H3Hf3I3SeTe2 (Cm) by r2SCAN meta-GGA (remark: doubtful: it includes the strain energy of another functional's geometry) -> energy of mixing from HfTeHI and HfSeHI in the R3m structure 0.192 meV/atom
MnMo4 (R-3m) by MS-PBEl (remark: not the ground state) -> density of states within about 0.2 eV of the Fermi level 0.868 states/eV per atom, spin polarisation near the Fermi level 46.52 %, largest spin moment on one atom 3.086 μB
ordered Mg0.5Cd0.5Se0.5S0.5 (Pmm2) by HSE06 hybrid DFT (remark: doubtful: it includes the strain energy of another functional's geometry) -> energy of mixing from MgCdS2 and MgCdSe2 in the Pmmn structure 19.09 meV/atom
Cu4Ni (C2/m) by SevenNet-l3i5 (machine-learned potential) -> formation energy 0.01 eV/atom